First-principles data

| Compound | Space group | System | Method | Result |
|---|---|---|---|---|
| trigonal Sc2O2Se | P-3m1, No. 164 | uniaxial strain ε = -1% along [0001] | rVV10 | strain energy per atom 0.844 meV/atom; uniaxial normal stress (compression negative) -1.746 GPa |
| 4H-ZnS | - | uniaxial strain ε = +0.5% along [0001] | GGA-PBEsol | strain energy per atom 0.062 meV/atom; uniaxial normal stress (compression negative) 0.621 GPa |
| wurtzite CdS | - | uniaxial strain ε = -0.75% along [1-100] | GGA-PBEsol | strain energy per atom 0.251 meV/atom; uniaxial normal stress (compression negative) -0.370 GPa |
| hexagonal ordered GaTe0.5S0.5 | P63mc, No. 186 | ε_biax = +2.4% in the (0001) plane, all other strains zero | r2SCAN+D3(BJ) | strain energy per atom 10.28 meV/atom; ⟨σ_∥⟩ (tension positive) 2.517 GPa |